Calculated properties

We ran r2SCAN on AgNi on amorphous HfO2 (remark: a learned potential made the glass; this method failed a lab check: effective work function on HfO₂) and found that its gate electrode EWF is 4.081 eV.

We ran r2SCAN on a crystalline Hf3Mo gate electrode on Al2O3, with 7 O/nm² at the interface (remark: a learned potential made the glass; this method failed its lab check) and found that its gate electrode EWF is 3.713 eV.

When crystalline NbZrC2 on amorphous HfSiO4 with 4.5 O/nm² between them is calculated with r2SCAN (remark: a learned potential made the glass; this method failed its lab check), the gate electrode EWF is 4.000 eV.

When a La gate electrode on ZrO2 is calculated with r2SCAN (remark: a learned potential made the glass; this method failed a lab check: effective work function on HfO₂), the gate electrode EWF is 3.566 eV.

We ran r2SCAN on a Pb gate electrode on HfO2 (remark: a learned potential made the glass; this method failed a lab check: effective work function on HfO₂) and found that its gate electrode EWF is 4.118 eV.

When a largely disordered Au3Hf gate electrode on HfSiO4, with 4.5 O/nm² at the interface is calculated with r2SCAN (remark: a learned potential made the glass; this method failed its lab check), the gate electrode EWF is 4.791 eV.

We ran r2SCAN on a crystalline Ta3NbC4 gate electrode on HfO2 (remark: a learned potential made the glass; this method failed its lab check) and found that its gate electrode EWF is 3.978 eV.

We ran r2SCAN on an OsPt gate electrode on ZrO2 (remark: a learned potential made the glass; this method failed a lab check: effective work function on HfO₂) and found that its gate electrode EWF is 4.799 eV.

We ran r2SCAN on a crystalline Ru3Pt gate electrode on Al2O3, with 7 O/nm² at the interface (remark: a learned potential made the glass; this method failed its lab check) and found that its gate electrode EWF is 6.467 eV.

We ran r2SCAN on crystalline TiAlC2 on amorphous ZrO2 with 4.5 O/nm² between them (remark: a learned potential made the glass; this method failed its lab check) and found that its gate electrode EWF is 3.841 eV.

We ran r2SCAN on crystalline Ti3YN4 on amorphous Al2O3 with 4.5 O/nm² between them (remark: a learned potential made the glass; this method failed its lab check) and found that its gate electrode EWF is 5.024 eV.

When RhW on amorphous HfO2 is calculated with r2SCAN (remark: a learned potential made the glass; this method failed a lab check: effective work function on HfO₂), the gate electrode EWF is 4.216 eV.

We ran r2SCAN on a crystalline Os3W gate electrode on ZrO2, with 2 O/nm² at the interface (remark: a learned potential made the glass; this method failed its lab check) and found that its gate electrode EWF is 4.658 eV.

When HfTi on amorphous SiO2 is calculated with r2SCAN (remark: a learned potential made the glass), the gate electrode EWF is 3.698 eV, the separated-electrode WF is 3.423 eV and the unrelaxed W_sep is 3.730 J/m^2.

When a Rh3Hf gate electrode on Al2O3 is calculated with r2SCAN (remark: a learned potential made the glass; this method failed a lab check: effective work function on HfO₂), the gate electrode EWF is 4.355 eV.

We ran r2SCAN on Pt3Pb on amorphous HfO2 (remark: a learned potential made the glass; this method failed a lab check: effective work function on HfO₂) and found that its gate electrode EWF is 4.614 eV.

We ran r2SCAN on Ba3Ni on amorphous HfSiO4 (remark: a learned potential made the glass; this method failed a lab check: effective work function on HfO₂) and found that its gate electrode EWF is 3.600 eV.

We ran r2SCAN on a crystalline Ni3W gate electrode on ZrO2 (remark: a learned potential made the glass; this method failed its lab check) and found that its gate electrode EWF is 4.188 eV.

We ran r2SCAN on a Ba3Ta gate electrode on SiO2 (remark: a learned potential made the glass) and found that its gate electrode EWF is 2.774 eV and its separated-electrode WF is 2.259 eV.

When CoMo on amorphous HfO2 is calculated with r2SCAN (remark: a learned potential made the glass; this method failed a lab check: effective work function on HfO₂), the gate electrode EWF is 4.039 eV.

We ran r2SCAN on an IrMo gate electrode on HfSiO4 (remark: a learned potential made the glass; this method failed a lab check: effective work function on HfO₂) and found that its gate electrode EWF is 4.467 eV.

When a Cd3Be gate electrode on HfO2 is calculated with r2SCAN (remark: a learned potential made the glass; this method failed a lab check: effective work function on HfO₂), the gate electrode EWF is 3.681 eV.

When a crystalline NbZr gate electrode on ZrO2, with 7 O/nm² at the interface is calculated with r2SCAN (remark: a learned potential made the glass; this method failed its lab check), the gate electrode EWF is 3.699 eV.

We ran r2SCAN on a crystalline TaTiN2 gate electrode on Al2O3, with 7 O/nm² at the interface (remark: a learned potential made the glass; this method failed its lab check) and found that its gate electrode EWF is 5.564 eV.

We ran r2SCAN on a Hf3Zr gate electrode on Al2O3 (remark: a learned potential made the glass; this method failed a lab check: effective work function on HfO₂) and found that its gate electrode EWF is 3.600 eV.

We ran r2SCAN on a Be3Y gate electrode on Al2O3 (remark: a learned potential made the glass; this method failed a lab check: effective work function on HfO₂) and found that its gate electrode EWF is 3.531 eV.

We ran r2SCAN on a crystalline Ru3Nb gate electrode on HfO2 (remark: a learned potential made the glass; this method failed its lab check) and found that its gate electrode EWF is 4.321 eV.

We ran r2SCAN on a crystalline HfN gate electrode on ZrO2, with 2 O/nm² at the interface (remark: a learned potential made the glass; this method failed its lab check) and found that its gate electrode EWF is 3.469 eV.

We ran r2SCAN on Fe3Zr on amorphous Al2O3 (remark: a learned potential made the glass; this method failed a lab check: effective work function on HfO₂) and found that its gate electrode EWF is 3.824 eV.

We ran r2SCAN on crystalline HfTaC2 on amorphous Al2O3 with 4.5 O/nm² between them (remark: a learned potential made the glass; this method failed its lab check) and found that its gate electrode EWF is 3.853 eV.

We ran r2SCAN on Zr3Mg on amorphous ZrO2 (remark: a learned potential made the glass; this method failed a lab check: effective work function on HfO₂) and found that its gate electrode EWF is 3.583 eV.

When a crystalline Cu3Al gate electrode on ZrO2 is calculated with r2SCAN (remark: a learned potential made the glass; this method failed its lab check), the gate electrode EWF is 3.843 eV.